Calculated properties

With DFT-HSE06, we obtain for PtPdIr2O8 (Immm) (remark: doubtful: the cell and its end members may not have kept one structure) an energy of mixing ΔE_mix (reference states: IrPdO4 and IrPtO4, both in space group Cmmm) of 27.36 meV atom⁻¹.